Relaxed structures from a DFT study of the reaction AlI3* → AlI2* + I* on Al-terminated Al3Ta(110) precovered with 3.6 N(CH3)2 per nm²

They can include metastable forms and reference structures, such as a clean host or a free molecule. Learned potentials proposed many of the starting structures, and made any amorphous part.

A slab (Al66C10H30N5Ta18), relaxed in rev-vdW-DF2 with the first 48 atoms held:
129
Lattice="10.8783 0 0 -2.7196 12.8247 0 0 0 25" pbc="T T F"
Al 1.36 2.138 6
Al 4.079 2.138 6
Al 6.799 2.138 6
Al 9.518 2.138 6
Al -1.36 6.412 6
Al 1.36 6.412 6
Al 4.079 6.412 6
Al 6.799 6.412 6
Al -1.36 10.687 6
Al 1.36 10.687 6
Al 4.079 10.687 6
Al 6.799 10.687 6
Al 0 0 7.36
Ta 2.72 0 7.36
Al 5.439 0 7.36
Ta 8.159 0 7.36
Ta 0 4.275 7.36
Al 2.72 4.275 7.36
Ta 5.439 4.275 7.36
Al 8.159 4.275 7.36
Al 0 8.55 7.36
Ta 2.72 8.55 7.36
Al 5.439 8.55 7.36
Ta 8.159 8.55 7.36
Al 1.36 2.138 8.72
Al 4.079 2.138 8.72
Al 6.799 2.138 8.72
Al 9.518 2.138 8.72
Al -1.36 6.412 8.72
Al 1.36 6.412 8.72
Al 4.079 6.412 8.72
Al 6.799 6.412 8.72
Al -1.36 10.687 8.72
Al 1.36 10.687 8.72
Al 4.079 10.687 8.72
Al 6.799 10.687 8.72
Ta 0 0 10.079
Al 2.72 0 10.079
Ta 5.439 0 10.079
Al 8.159 0 10.079
Al 0 4.275 10.079
Ta 2.72 4.275 10.079
Al 5.439 4.275 10.079
Ta 8.159 4.275 10.079
Ta 0 8.55 10.079
Al 2.72 8.55 10.079
Ta 5.439 8.55 10.079
Al 8.159 8.55 10.079
Al 4.067 2.149 11.424
Al 6.816 2.142 11.429
Al -1.357 6.404 11.409
Al 1.36 6.409 11.389
Al 6.799 6.41 11.364
Al -1.36 10.694 11.408
Al 1.365 10.693 11.432
Al 4.066 10.691 11.434
Al 6.788 10.691 11.414
Al 1.361 2.149 11.495
Al 9.528 2.137 11.491
Al 4.089 6.413 11.484
Ta 5.461 4.281 12.744
Ta 2.703 8.515 12.725
Ta -0.009 12.818 12.743
Ta 0.005 4.268 12.782
Ta 8.152 8.543 12.796
Ta 5.437 12.82 12.763
Al -0.004 0.018 12.941
Al 2.735 4.304 12.941
Al 8.18 4.254 12.899
Al 5.433 0.021 12.957
Al 5.402 8.529 13.024
Al 0.007 8.567 12.998
Al 6.808 6.38 13.941
Al -1.34 6.403 14.039
Al 1.352 6.419 13.991
Al -1.356 10.705 14.038
Al 6.779 10.704 14.045
Al 4.104 2.16 14.11
Al 6.769 2.183 14.122
Al 1.346 10.708 14.13
Al 4.069 10.688 14.137
Al 1.384 2.118 14.391
Al 9.453 2.147 14.405
Al 4.106 6.435 14.395
N 2.702 10.74 15.614
N 2.951 2.354 15.693
N 7.888 2.502 15.727
N -0.027 1.746 15.777
H 2.737 4.452 15.824
H 8.031 4.625 15.77
H 2.668 8.634 15.773
H 2.743 12.818 15.978
H 3.018 0.286 16.143
H -1.976 12.589 16.05
H 7.785 0.456 16.241
H 0.002 3.813 16.28
N 4.232 6.602 16.256
H 6.352 6.658 16.308
H 7.156 12.717 16.292
C -0.048 0.418 16.447
C 3.138 3.62 16.415
C 7.667 3.797 16.396
C 2.681 9.513 16.427
C 2.745 11.875 16.539
H 4.209 3.827 16.6
H 6.591 3.963 16.588
C 3.098 1.254 16.659
C 7.688 1.438 16.725
H 2.159 6.587 16.69
C -0.034 2.834 16.786
C 5.476 6.709 16.982
H 1.789 9.495 17.081
H 3.583 9.461 17.064
H 4.079 1.316 17.162
H 6.681 1.515 17.177
C 3.138 6.598 17.202
H 3.656 11.828 17.162
H 1.874 11.854 17.216
H 2.325 1.308 17.445
H 9.941 2.798 17.411
H 2.618 3.598 17.384
H 8.198 3.843 17.362
H 0.112 0.528 17.532
H 8.421 1.506 17.548
H 0.831 2.754 17.46
H 5.56 7.676 17.526
H 5.597 5.901 17.739
H 3.171 5.714 17.872
H 3.16 7.482 17.872
